Computed values

Formula & Symmetry & Case & Method & Remark & Result \\
\hline
HfNbN2 & P-6m2 & +1.5% biaxial strain in the (0001) plane, other dimensions held & DFT-PBE & - & electronic density of states near the Fermi level (within about 0.2 eV) 0.392 states/eV per atom; ⟨v$_{F}$⟩ 4.282 10⁵ m/s; E$_{strain}$ 10.51 meV per atom; mean in-plane stress σ$_{∥}$ (positive = tensile) 9.736 GPa \\
Na2O & Pn-3m & on the lattice of Ag2O & DFT (LDA) & - & calculated band gap E$_{g}$ 0.75 eV \\
PrAuCd & P6$_{3}$/mmc, No. 194 & - & DFT-PBE & - & formation energy per atom -0.63 eV/atom \\
TiPBr & P3m1 & -1.5% biaxial strain in the (0001) plane & GW (G0W0@PBE) & - & calculated band gap E$_{g}$ 1.47 eV \\
Co$_{2}$PtNi & Pmmm, No. 47 & - & DFT-PBEsol & - & formation energy per atom -0.03 eV/atom \\
GdCo$_{2}$Ni$_{2}$B & Cmm2, No. 35 & - & PBE+U & - & maximum spin magnetic moment on a single atom 6.950 μ_B \\
Ga2PSb & P-4m2 & on the lattice of In2PSb & PBE0 & doubtful: the run may have ended in a false, metastable or unconverged electronic or spin state & calculated band gap E$_{g}$ 0.00 eV \\
Co$_{5}$Ag$_{2}$Cu & P3m1, No. 156 & - & PET-OMat-S (machine-learned potential) & - & V/N 12.8 Å³/atom \\
CuMn$_{2}$InTe$_{4}$ & I$\bar{4}$2m, No. 121 & - & DFT-PBEsol & - & net magnetization 0.00 μ_B/atom \\
V$_{6}$SnSb & Pm$\bar{3}$, No. 200 & +2% biaxial strain in the (110) plane, other dimensions held & PET-OMat-S (machine-learned potential) & - & E$_{strain}$ 11.88 meV per atom; mean in-plane stress σ$_{∥}$ (positive = tensile) 6.046 GPa \\
ordered MoS$_{1.5}$Se$_{0.5}$ & P3m1, No. 156 & -1.5% uniaxial strain along [1-100] & GW (G0W0@LDA) & doubtful & calculated direct band gap 2.016 eV \\
Hf$_{2}$ZrSi$_{3}$O$_{12}$ & P1, No. 1 & - & DFT-PBEsol & doubtful & lattice parameter c 9.376 Å \\